First-principles data

PBEsol run on ScGe (Cmcm), compare: elements finished: electronic band gap from the PBE functional revised for solids (PBEsol) = 0.00 eV